Task: estimate the DFT (LDA) result for the manganese carbide Mn2C (Pnnm) (up-up-down-down magnetic structure) (remark: doubtful).
Answer: energy relative to the parallel start -0.001 meV per Mn atom

Q: What does DFT (r2SCAN) give for the ytterbium manganese antimonide YbMnSb2 (P4/nmm) (AFM ↑↓↑↓) (remark: doubtful)?
A: The energy relative to the parallel start is 146.9 meV per Mn atom.

Q: What does DFT (LDA) give for the manganese tin selenide MnSnSe4 (P2/m) (90° spiral magnetic order) (remark: doubtful)?
A: The energy relative to the parallel start is 4.174 meV per Mn atom.

Task: estimate the BLYP result for the Mn-Pt compound Mn3Pt (Pm-3n) (↑↑↓) (remark: doubtful: it includes the strain energy of another functional's geometry).
Answer: energy relative to the parallel start -172.2 meV per Mn atom

Q: What does DFT (LDA) give for the Nb-Mn-Ir compound Nb2MnIr3 (Cmmm) (120° spiral magnetic order) (remark: doubtful)?
A: The energy relative to the parallel start is 10.96 meV per Mn atom.

Task: estimate the DFT (LDA) result for the Mn-Al-Ga compound MnAl2Ga (P63/mmc) (up-up-down-down magnetic structure) (remark: doubtful: it includes the strain energy of another functional's geometry).
Answer: energy relative to the parallel start 11.13 meV per Mn atom

Q: What does WC give for Zr2Mn6B (Fm-3m) (spins 120° order) (remark: doubtful: it includes the strain energy of another functional's geometry)?
A: The energy relative to the parallel start is 90.36 meV per Mn atom.

Task: estimate the OFR2 result for the Mn-Cu-In compound MnCu4In (F-43m) (up-up-down-down magnetic structure) (remark: doubtful).
Answer: energy relative to the parallel start 65.85 meV per Mn atom

Q: What does MS-B86bl give for the Mn-Al compound MnAl (P4/mmm) (↑↑↓) (remark: doubtful)?
A: The energy relative to the parallel start is 86.73 meV per Mn atom.

Task: estimate the hybrid DFT (HSE06) result for CoMnVS4 (Cm) (spins up-up-down) (remark: doubtful: it includes the strain energy of another functional's geometry).
Answer: energy relative to the parallel start 303.6 meV per Mn atom

Task: estimate the DFT (LDA) result for TiMn2 (Fd-3m) (spins up-up-down-down) (remark: doubtful: it includes the strain energy of another functional's geometry).
Answer: energy relative to the parallel start -2.680 meV per Mn atom

Q: What does DFT (r2SCAN) give for the manganese aluminum germanide MnAlGe (Pmmn) (90° spiral magnetic order) (remark: doubtful)?
A: The energy relative to the parallel start is 110.2 meV per Mn atom.